Computed values

At the r²SCAN level, tetragonal Ga<sub>6</sub>ScY in P4/mmm, tetragonal shows a mass density of 6.359 g/cm^3, an average nearest-neighbor distance ⟨d<sub>NN</sub>⟩ of 2.901 Å, a lattice parameter a of 4.164 Å, a lattice parameter c of 8.316 Å and an average nearest-neighbor distance at the 12-coordinate Ga site of 2.943 Å.